Simulation summary

transition-state theory on HSE06-D3(BJ)//r2SCAN+rVV10 predicts that the reaction Mo(CO)5* + H2 → Mo(CO)4(H2)* + CO on amorphous SiO2 with 4.1 OH per nm², carrying the product of Mo(CO)6 → Mo(CO)5* + CO (1.45 nm² cell, gas at 10 Pa) (remark: not checked against measurements; a higher saddle may lie on the way; an unconfirmed saddle; from a constrained structure, not a true saddle; one patch of a glass that a learned potential made; the slab has a lower form) has a log10 of the rate constant of the reaction from the adsorbed state in s⁻¹ (250 °C) of -0.6.
transition-state theory on optB88-vdW//r2SCAN+rVV10 gives the reaction Ru(cymene)(chd) → Ru(cymene)* + chd (Ru(cymene)(chd) = (1,3-cyclohexadiene)(p-cymene)ruthenium) on (0001) surface of β-Si₃N₄ with 6.0 OH and 6.0 NH groups per square nanometre (1.50 nm² cell, gas at 10 Pa) (remark: r2SCAN+rVV10 missed its lab check on sticking probabilities; a lower path may exist; from a constrained structure, not a true saddle; the slab has a lower form; with estimated vibrations) a log10 of the rate constant of the reaction from the adsorbed state in s⁻¹ (250 °C) of -16.9.